DFT results

(H3O)F (space group Pnma) by r²SCAN+rVV10 → B_0 21 GPa
CrGeS₃ (space group R3̄) by r²SCAN+rVV10 → B_0 43 GPa
CsHgBr3 (space group P3121) by r²SCAN+rVV10 → B_0 15 GPa
CuSe₂Cl (space group P2₁/c) by r²SCAN+rVV10 → B_0 23 GPa
BaMg₂Rh (space group Cmcm) by r2SCAN → B_0 35 GPa
BaAu₆Ge₂ (space group P4/mmm) by r2SCAN → B_0 80 GPa
InBi (space group P4/nmm) by r²SCAN+rVV10 → B_0 36 GPa
Ba₄NiO₆ (space group R3̄c) by r²SCAN+U → B_0 81 GPa
Co₅Ga₄Al (space group P4/mmm) by r2SCAN → B_0 184 GPa
LaAgZnAs2 (space group P3m1) by r2SCAN → B_0 74 GPa
Cu₃InSe₄ (space group I4̄2m) by r2SCAN → B_0 69 GPa
YSbO₂S (space group P2₁/m) by r2SCAN → B_0 79 GPa
La2(HPO3)3 (space group Pnma) by r2SCAN → B_0 67 GPa
Ba₂ZnIrO₆ (space group Fm3̄m) by r2SCAN → B_0 140 GPa
phi-AgIn2 (space group I4/mcm) by r2SCAN → B_0 61 GPa
CuSeO3 (space group P-1) by r2SCAN → B_0 25 GPa